Crystal, Method, Remark, Reaction energy (each species adsorbed separately) [eV]
elementary step CH2CHC* + * → CHCHC* + H* on Mo5Si3(110) with Si termination, r2SCAN+rVV10//rev-vdW-DF2, not checked against measurements, 0.14
dissociation of adsorbed CCHCHCO into adsorbed CCHCHC and O on Pt(111), optB88-vdW//rev-vdW-DF2, not checked against measurements, 1.03